Computed values

r2SCAN+rVV10 predicts that the Ni(111)/w-GaN(0001)/Ni(111) capacitor in short circuit (8 cation planes thick, fcc Ni strained to fit the film, abrupt single-domain model, at the interface that the polarization points toward) (remark: not checked against measurements; the film reconstructed here) has a number of contacts per unit area between film Ga and electrode Ni atoms of 31.4 per nm², a shortest Ga(film)–Ni(electrode) distance of 2.37 Å and a mean separation of film Ga and electrode Ni atoms in contact across the interface of 2.66 Å.